Calculated properties

We ran MN12-SX on Ga-site Tl in triclinic In$_2$GaAl$_3$As$_6$ [P1] (1 in every 4 substituted) and found that its theoretical widest DOS gap near the Fermi level E$_F$ is 1.291 eV and its theoretical HOMO-LUMO gap is 1.291 eV.
When a neutral Nb-on-Ti antisite defect in trigonal TiNbCSn [P$\bar{3}$m1] (supercell size: 32 atoms) is calculated with HSE06, the density of states N(E) averaged over approximately E$_F$ ± 0.4 eV is 0.410 states/eV per atom.
When Cu-site Au in tetragonal Ba$_2$CuBiO$_6$ [I4/mmm] (1 in every 4 substituted) is calculated with HSE06, the theoretical widest DOS gap near the Fermi level E$_F$ is 0.204 eV and the theoretical HOMO-LUMO gap is 0.131 eV.
We ran r²SCAN+rVV10 on Tl-site Pb (12-fold site) in monoclinic AgTl$_3$Te$_2$ [P2$_1$/c] (1 in every 12 substituted) and found that its substitution energy E$_{sub}$ is 0.75 eV.
When tetragonal AgCu$_3$ [P4/mmm] is calculated with LDA, the density of states N(E) averaged over approximately E$_F$ ± 0.4 eV is 0.287 states/eV per atom.
When S-site I (site 2 of 3) in orthorhombic lithium thiophosphate [Pmn2$_1$] (1 in every 16 substituted) is calculated with HSE06, the substitution energy E$_{sub}$ is 1.42 eV.
When Ni-site Co (site 3 of 3) in hexagonal CrNi$_7$ [P$\bar{6}$m2] (1 in every 21 substituted) is calculated with PBEsol, the density of states N(E) averaged over approximately E$_F$ ± 0.4 eV is 1.700 states/eV per atom, the degree of spin polarisation around E$_F$ is -4.31 % and the maximum atom-resolved spin moment is 1.248 μB.
When a neutral vacancy on the Te sublattice (next to 3 Bi and 3 Sb) in trigonal BiSb$_2$Te$_3$ [P$\bar{3}$m1] (supercell size: 48 atoms) is calculated with LDA, the theoretical HOMO-LUMO gap is 0.000 eV.
We ran WC on a (001)-oriented orthorhombic YCoAl$_2$ surface [Cmcm] (7.0 Å thick layer) and found that its density of states N(E) averaged over approximately E$_F$ ± 0.2 eV is 0.551 states/eV per atom.
We ran r²SCAN+D3(BJ) on As substituting for Ag in α′-Ag3In [Pm-3m] (1 in 24) and found that its density of states N(E) averaged over approximately E$_F$ ± 0.4 eV is 0.296 states/eV per atom.
When a (010)-oriented monoclinic Ni$_3$Te$_2$Se$_4$ surface [C2/m] (3.7 Å thick layer) is calculated with HSE06, the theoretical energy gap is 0.00 eV.
When Pt-site Cd (10-fold site) in trigonal Pt$_2$Ge [P31m] (1 in every 18 substituted) is calculated with r²SCAN, the density of states N(E) averaged over approximately E$_F$ ± 0.4 eV is 0.174 states/eV per atom.